Simulation summary

## Mo3Co3Cu (R3m), at 12 GPa
N12 results
net magnetic moment μ: 0.21 Bohr magnetons per atom

## AsKMn (P4/nmm)
rev-vdW-DF2 results
remark: not the ground state
net magnetic moment μ: 0.61 Bohr magnetons per atom

## CrCs2F6Na (Fm-3m)
TPSS results
net magnetic moment μ: 0.30 Bohr magnetons per atom

## CoFe5Ni (Cm), (100) in-plane biaxial strain of -4.5%
LDA results
net magnetic moment μ: 2.09 Bohr magnetons per atom

## HfZrCo2Au2Zn2 (P-4m2)
HSE06 results
net magnetic moment μ: 0.47 Bohr magnetons per atom

## Mn2NNiPt (P4/mmm), 10 GPa
WC results
net magnetic moment μ: 1.41 Bohr magnetons per atom

## S4Se2V2W (P3m1)
BEEF-vdW results
net magnetic moment μ: 0.21 Bohr magnetons per atom

## As2Cu3O8 (P-1), -1.5% uniaxial deformation along [100]
PBEsol results
remark: not the ground state
net magnetic moment μ: 0.18 Bohr magnetons per atom